DFT results

hexagonal ZrCoGa (space group P-62m), (10-10) face, top layer half a plane of Ga, then Co and, on the other side, top layer half a plane of Ga, then ZrCoGa; r2SCAN; mean E_surf: 2.12 J/m^2; mean direction-averaged surface stress (tensile positive): 1.5 N/m
molybdenite (molybdenum disulfide) (space group P6_3/mmc), neutral S vacancy, S-rich; r²SCAN+rVV10; E_f: 3.04 eV